Computed values

ωB97X-D3(BJ) gives the gas-phase addition MoO2(acac)2 + H2O → MoO(acac)2(OH)2 (acac: acetylacetonate) a d(H–O) of the broken bond in the product of 2.98 Å, a Mayer bond order (MBO) of the cleaved H–O bond in the product of 0.00, a Mo-O distance in the product (new bond) of 1.86 Å, a Mo-O Mayer BO (bond formed, product) of 1.13, a H-O distance in the product (new bond) of 0.97 Å and a H-O Mayer BO (bond formed, product) of 0.93. transition-state theory with Eckart tunneling on ωB97M-V//ωB97X-D3(BJ) gives Rh(acac)(CO) + H2O → RhH(acac)(OH)(CO) (gas-phase oxidative addition) (acac: acetylacetonate) (remark: this method missed its lab check on rates; may be far slower at low pressure) a log₁₀ of the rate coefficient in cm³ molecule⁻¹ s⁻¹ at 100 °C in the high-pressure limit of -16.3, a log₁₀ of the rate coefficient in cm³ molecule⁻¹ s⁻¹ at 200 °C in the high-pressure limit of -15.8, a log₁₀ of the rate coefficient in cm³ molecule⁻¹ s⁻¹ at 300 °C in the high-pressure limit of -15.4 and a log₁₀ of the rate coefficient in cm³ molecule⁻¹ s⁻¹ at 400 °C in the high-pressure limit of -15.1. DD-PBE0 on HSE06 geometries predicts that N-site Ge in wurtzite GaN [P6_3mc] (charge +1, spin 1, about C3v symmetry, nucleus: Ga with 4 N at 1.94 to 1.97 Å, 3.69 Å from the atom with the most spin, mean of 6 alike) (remark: the isotropic part lacks core polarization) has an isotropic hyperfine parameter a(⁶⁹Ga) of -4.07 MHz and a b(⁶⁹Ga) (axial hf term, A∥ = a + 2b) of 0.24 MHz. r²SCAN predicts that an O atom (bonded to 1 In and 2 Ga; 2.52 Å from the defect) at an O vacancy holding one H (charge -1; as H on metal; the missing O was bonded to 2 Ga and 1 Zn; nearest metals Ga at 1.4 Å, Ga at 1.4 Å, Zn at 1.9 Å, Ga at 3.8 Å and In at 3.8 Å) in InGaZnO4 (amorphous, low density, 5.24 g/cm³) (remark: such values missed their lab check; a learned potential made the glass; metals trap two of the electrons, and in HSE06 such forms are almost never as stable as charge +1) has a ¹⁷O quadrupolar coupling constant C_Q of 4.93 MHz and an EFG asymmetry parameter η of 0.38. PBEsol at r2SCAN's lattice predicts that Hf-site Si paired with a native O interstitial in monoclinic HfO2 [P2_1/c] (charge state 0, 4-fold coordinated O site, C1 symmetry) has an oxygen–oxygen bond distance in the defect centre of 1.435 Å and an average distance between the defect Si atom and 2 neighboring O atoms of 1.711 Å. BEEF-vdW on rescaled rev-vdW-DF2 geometries predicts that Nb substituting for one Ir atom at a depth of 4.4 Å in Ir(111) (remark: the same calculation in rev-vdW-DF2 missed its lab check on pure metals) has a formation energy of substitutional Nb on the Ir site (referenced to the elemental solids) of -2.04 eV. r²SCAN predicts that sphalerite-type Ga0.75Sc0.25N with In occupying 8.33% of the cation sublattice (σ = 0, single SQS configuration, Ga32Sc12In4N48) (remark: not checked against measurements) has a ΔE vs. wurtzite (B4) of 52.9 meV per formula unit. CCSD(T)-corrected RPA+rSE//r2SCAN+rVV10 gives amorphous SiO2 with 2.1 OSiMe3 and 2.1 OH per nm², with adsorbed HCl (undissociated, 0.69 molecules/nm²) (remark: not checked against measurements; one small patch, and a learned potential made the glass; the surface is metastable, as it has a lower form) an electronic adsorption energy ΔE_ads, exothermic negative of -0.35 eV.